Computed values

| Crystal | Space group | Functional | Volume [Å^3/atom] |
|---|---|---|---|
| MgZn$_{2}$CoTe$_{4}$ | No. 121 | r2SCAN | 29 |